Calculated properties

crystal, symmetry, method, result
CsEr6CI12, "R-3, No. 148", HSE06, energy of formation -1.4 eV per atom
CdAlSbSe, "R3m, No. 160", r²SCAN, density 4.87 g/cm³; energy above competing phases -27 meV/atom; cohesive energy 2.98 eV/atom